Computed values

Task: estimate the r2SCAN+rVV10 result for an isolated slab with 8 metal-atom layers built from bulk P21/c Hf<sub>0.5</sub>Zr<sub>0.5</sub>O<sub>2</sub> in the (110) orientation (alternating Hf and Zr planes, 1×2 supercell, clean surfaces) (remark: not checked against measurements; the k-mesh can miss a band edge).
Answer: electron affinity (from the bulk band edge, face with the higher vacuum level) 1.83 eV and electron affinity (from the bulk band edge, face with the lower vacuum level) 1.79 eV

Task: estimate the r2SCAN+rVV10 result for polar orthorhombic (Pca21) Hf0.5Zr0.5O2 with Al on 6.25% of the cation sites, Si on 3.12% of the cation sites and compensating vacancies on 1.56% of the O sites (stress-free, one quasi-random Zr15Hf14Al2SiO63 cell, single domain, axis 1 the long one and 3 along the polarization as counted from fluorite) (remark: not checked against measurements; the polar phase is strongly distorted).
Answer: elastic constant C44 74 GPa, elastic constant C55 33 GPa and elastic constant C66 85 GPa